{"compound": "CaMoO3", "space_group": "Pnma", "system": "bands: r2scan, kelvin: 600", "method": "r2SCAN+DMFT on the frontier bands at 600 K, paramagnetic", "paramagnet's gap by DMFT on the frontier bands [eV]": 0.0}